Computed values

CHGNet 0.3.0 (machine-learned potential) run on Mg2AlSi2 (Immm), +1.6% uniaxial strain along [010] finished: atomic volume = 19 Å³ per atom